Simulation summary

Calculations on Ba2MgCu (R3m, #160) with PBEsol yield an elastic constant C13 of 7.42 GPa, an elastic constant C33 of 16.26 GPa, an elastic constant C44 of 5.63 GPa, a Drude plasma energy (mean over directions) of 3.161 eV, a Drude plasma energy (in the basal plane) of 3.435 eV and a Drude plasma energy (along c) of 2.526 eV.